According to r2SCAN+rVV10, a B atom (in B2H4; bonded to 3 H and B, and to Ru of the surface) of reacted B2H6 (split into B2H4 (on Ru) and 2 × H (on Ru)) on bare RuAl(110) (coverage 1.00 per nm²) (remark: other products may be lower) has a shortest bond length B-H of 1.20 Å, a longest bond length B-H of 1.36 Å, a bond length B-B of 1.72 Å, a bond length B-Ru (to the surface) of 2.32 Å and a height above the adsorbate-free surface's top heavy atom of 2.5 Å.
At the r2SCAN+rVV10 level, a B atom (bonded to 3 H, and to 3 Ir of the surface) of intact adsorbed BH3 on Ir(111) slab with a p(2×2) array of O adatoms in threefold fcc positions (¼ monolayer) (coverage 0.98 per nm²) (remark: at best metastable, as a reacted form is lower) shows a shortest bond length B-H of 1.20 Å, a longest bond length B-H of 1.38 Å, a shortest bond length B-Ir (to the surface) of 2.06 Å, a longest bond length B-Ir (to the surface) of 2.24 Å and a height above the adsorbate-free surface's top heavy atom of 0.5 Å.